Calculated properties

formula; symmetry; theory; result
CaCrNpO6; P-31c; r2SCAN+U; "energy separation between the spin-up and spin-down valence band maxima 1.16 eV; E_CBM(opposite spin) − E_CBM 0.09 eV"
Rb2NbI5Cl; I4mm; r2SCAN+rVV10; average on-site plus induced spin moment μ_s per Nb 1 μB
PdRhTeO6; P-31c; r2SCAN; "Te 5p PDOS per atom integrated over occupied states 1.3; normalized first moment of the occupied Te 5p projected density of states about E_F -6.90 eV; O 2p PDOS per atom integrated over occupied states 4.9; normalized first moment of the occupied O 2p projected density of states about E_F -4.26 eV"
Ni5VO4(BO3)2; Pmc21; r2SCAN+U; theoretical VBM–CBM gap 0.00 eV
Zn2SiO5; Imm2; r2SCAN; "elastic tensor component C44 18.3 GPa; elastic tensor component C55 37.4 GPa; elastic tensor component C66 31.3 GPa"
WCr2Rh9; R3m; r2SCAN; "DOS(E_F) (with SOC) 0.87 per eV per atom; cohesive energy E_c including the spin-orbit interaction 5.33 eV/atom"
Na3Mn2ScSe6; C2/m; r2SCAN; "saturation magnetisation μ_0M_s 0.35 T; spin polarisation at the Fermi level 100 %"
Ba2NiPdIn4; Amm2; r2SCAN; "Ba 5d PDOS at E_F (states/eV/Ba atom) 0.42; Ni 3d PDOS at E_F (states/eV/Ni atom) 0.52; Pd 4d PDOS at E_F (states/eV/Pd atom) 0.17; In 5s PDOS at E_F (states/eV/In atom) 0.048; In 5p PDOS at E_F (states/eV/In atom) 0.47"
Zr3N2S; P63/mmc; r2SCAN; "mean Zr Bader volume 12.4 Å^3; mean N Bader volume 12.8 Å^3; mean S Bader volume 20.1 Å^3"
Ga7AlO12; P-1; r2SCAN + spin-orbit coupling; SOC-corrected r2SCAN band gap 3.23 eV
C12H9Br2NO2S; P-1; HSE06; theoretical VBM–CBM gap 4.22 eV
Sr2La2MgRuO8; P-1; r2SCAN; "elastic tensor component C45 -2.5 GPa; elastic tensor component C46 0.1 GPa; elastic tensor component C56 0.4 GPa"